Calculated properties

When the loss of one Br atom from adsorbed SiBrCH₃ to the W(110) surface, leaving SiCH₃* and Br* is calculated with rev-vdW-DF2 (remark: this method missed its lab check; no saddle, as the path falls straight to the products), the energy of the proposed path's top above the adsorbed reactant is 0.10 eV. When the elementary step Al(CH₃)₂* → Al(CH₃)* + CH₃* on RuAl(110) with mixed Al/Ru termination is calculated with RPBE//rev-vdW-DF2 (remark: no saddle, as the path falls straight to the products), the energy of the proposed path's top above the adsorbed reactant is 0.00 eV. When the reaction Co(CO)4* → Co(CO)3* + CO* on Co/Si-terminated CoSi(100) precovered with 5.1 CH3 per nm² (1.17 nm² cell) is calculated with r2SCAN+rVV10//rev-vdW-DF2 (remark: the same calculation in rev-vdW-DF2 missed its lab check on clean surfaces' barriers; a pose with a barely broken bond is lower; an adsorbed state may be short-lived; it may split as it lands; the barrier may be too low, as DFT didn't follow the whole path; no saddle was found on the path; the slab's lower magnetic state isn't used; the top lies below the separated reactants or products), the energy of the proposed path's top above the adsorbed reactant is -0.03 eV. When CH₂CHCH₂ loss from Mo(CH₂CHCH₂)₄* to give Mo(CH₂CHCH₂)₃* and CH₂CHCH₂* on Mo(110) with a pre-existing adlayer of 2.9 CH₂CHCH₂ per nm² (1.75 nm² cell) is calculated with rev-vdW-DF2 (remark: this method missed its lab check on clean surfaces' barriers; the layer rearranges into a higher form than its reference, and a lower one may exist; the search may have missed a lower arrangement of the layer; no saddle, and the path may rise further), the energy of the proposed path's top above the adsorbed reactant is 0.41 eV. We ran r2SCAN+rVV10//rev-vdW-DF2 on splitting of Pt(PF₃)₂* into co-products Pt(PF₃)* and PF₃* on the (111) face of platinum (remark: the same calculation in rev-vdW-DF2 missed its lab check; the barrier may be far too high, as the top wasn't joined to the reactant; no saddle, as the path falls straight to the products) and found that its energy of the proposed path's top above the adsorbed reactant is 0.24 eV. When the reaction AlH3(N(CH3)3)* → AlH2(N(CH3)3)* + H* on Al-terminated γ-TiAl(110) precovered with 6.6 I per nm² (1.37 nm² cell) is calculated with r2SCAN+rVV10//rev-vdW-DF2 (remark: the same calculation in rev-vdW-DF2 missed its lab check on clean surfaces' barriers; the layer rearranges into a higher form than its reference, and a lower one may exist; it may split as it lands; the surface itself rearranges; may include a further rebuilding of the surface; no saddle was found on the path; the slab's lower magnetic state isn't used), the energy of the proposed path's top above the adsorbed reactant is 0.05 eV. We ran r2SCAN+rVV10//rev-vdW-DF2 on the reaction Al(CH₃)ClI* → AlClI* + CH₃* on Al/Cu-terminated η2-CuAl(001) (axes b < c < a) (remark: the same calculation in rev-vdW-DF2 missed its lab check; no saddle was found on the path) and found that its energy of the proposed path's top above the adsorbed reactant is 0.63 eV and its energy of the proposed path's top relative to the gas-phase reactant is -1.67 eV. We ran r2SCAN+rVV10//rev-vdW-DF2 on the reaction Ru(CO)2* → Ru(CO)* + CO* on Ru/Si-terminated CsCl-type RuSi(110) precovered with 8.2 SiCl per nm² (0.97 nm² cell) (remark: the same calculation in rev-vdW-DF2 missed its lab check on clean surfaces' barriers; the surface itself rearranges; the layer rearranges into a higher form than its reference, and a lower one may exist; the layer has a lower arrangement that the search missed; the barrier may be too high, as the path starts above the reactants' lowest state; the search may have missed a lower arrangement of the layer; the layer is metastable; no saddle was found on the path) and found that its energy of the proposed path's top above the adsorbed reactant is 0.54 eV. We ran r2SCAN+rVV10//rev-vdW-DF2 on SiH₃CH₃* dissociation to SiH₂CH₃* + H* on the (111) face of Si-terminated CoSi₂ carrying 6.3 CH₂CHCH₂ per nm² (1.12 nm² cell) (remark: the same calculation in rev-vdW-DF2 missed its lab check on clean surfaces' barriers; the surface itself rearranges; the search may have missed a lower arrangement of the layer; no saddle was found on the path) and found that its energy of the proposed path's top above the adsorbed reactant is 2.34 eV and its energy of the proposed path's top relative to the gas-phase reactant is 2.00 eV. When the reaction Al(C2H5)2(dmap)* → Al(C2H5)(dmap)* + C2H5* on Al-terminated NiAl(100) (dmap: 1-dimethylamino-2-propoxide) is calculated with RPBE//rev-vdW-DF2 (remark: no saddle was found on the path), the energy of the proposed path's top above the adsorbed reactant is 0.00 eV and the energy of the proposed path's top relative to the gas-phase reactant is -0.42 eV. When the reaction Ru(CH2CHCHCH2)(CO)3* → Ru(CO)3* + CH2CHCHCH2* on Ru(0001) precovered with 7.5 NH per nm² (1.59 nm² cell) is calculated with RPBE//rev-vdW-DF2 (remark: a ligand is bound by another atom than usual; the layer has a lower arrangement that the search missed; no saddle, and the path may rise further; the reactant is unbound in this method, so this means little), the energy of the proposed path's top above the adsorbed reactant is 0.47 eV. We ran r2SCAN+rVV10//rev-vdW-DF2 on the reaction Si3H8* → SiH3SiH2SiH2* + H* on Ni/Si-terminated NiSi(111) precovered with 0.6 iPr-dad per nm² (1.54 nm² cell, iPr-dad: 1,4-diisopropyl-1,4-diazabutadiene) (remark: the same calculation in rev-vdW-DF2 missed its lab check on clean surfaces' barriers; an adsorbed state may be short-lived; getting through the layer probably has a higher barrier; no saddle, as the path falls straight to the products; the top lies below the separated reactants or products) and found that its energy of the proposed path's top above the adsorbed reactant is -0.27 eV. We ran rev-vdW-DF2 on the reaction RhH(CO)4* → RhH(CO)3* + CO* on Rh(111) precovered with 7.9 O per nm² (1.01 nm² cell) (remark: this method missed its lab check on clean surfaces' barriers; a ligand is bound by another atom than usual; the layer rearranges into a higher form than its reference, and a lower one may exist; an adsorbed state may be short-lived; it may split as it lands; the search may have missed a lower arrangement of the layer; no saddle, and the path may rise further) and found that its energy of the proposed path's top above the adsorbed reactant is 0.23 eV. When the reaction AlH3I* → AlH2I* + H* on Al/Cu-terminated θ-CuAl2(101) is calculated with r2SCAN+rVV10//rev-vdW-DF2 (remark: the same calculation in rev-vdW-DF2 missed its lab check; no saddle was found on the path), the energy of the proposed path's top above the adsorbed reactant is 0.17 eV. We ran RPBE//rev-vdW-DF2 on the reaction TiBr4* → TiBr3* + Br* on Si-terminated C54-TiSi2(111) precovered with 3.7 N(CH3)2 per nm² (1.36 nm² cell) (remark: an adsorbed state may be short-lived; the surface itself rearranges; the layer rearranges into a higher form than its reference, and a lower one may exist; the barrier may be far too high, as the top wasn't joined to the reactant; no saddle, as the path falls straight to the products) and found that its energy of the proposed path's top above the adsorbed reactant is 2.74 eV. We ran r2SCAN+rVV10//rev-vdW-DF2 on the reaction IrCp(CO)2* → IrCp(CO)* + CO* on Ir(100) (remark: the same calculation in rev-vdW-DF2 missed its lab check; an adsorbate's ring lies on the surface, and has nearly left its metal; it probably has a faster way to split; no saddle, as the path falls straight to the products) and found that its energy of the proposed path's top above the adsorbed reactant is 0.06 eV.